DFT results

silicon-I, Ga_Si–Co_i complex, charge 0, spin 1, about C3v symmetry, nucleus: Si with 4 Si at 2.35 to 2.36 Å, 4.52 Å from the atom with the most spin, mean of 3 alike; HSE06 (remark: the isotropic part lacks core polarization); isotropic hyperfine interaction with the ²⁹Si nucleus: -3.87 MHz; anisotropic part b of the silicon-29 hyperfine interaction (where A∥ = a + 2b): -0.45 MHz
4H-silicon carbide (space group P6_3mc), complex formed by Cl incorporated on the C sublattice and vanadium incorporated on the Si sublattice, 4H polytype, charge 0, spin 1, on the quasi-cubic site of C and the quasi-cubic site of Si, about Cs symmetry, nucleus: Si with 4 C at 1.84 to 1.90 Å, 3.16 Å from the atom with the most spin, mean of 4 alike; r2SCAN on HSE06 geometries (remark: the isotropic part lacks core polarization); isotropic hyperfine interaction with the ²⁹Si nucleus: -7.11 MHz; anisotropic part b of the silicon-29 hyperfine interaction (where A∥ = a + 2b): -0.56 MHz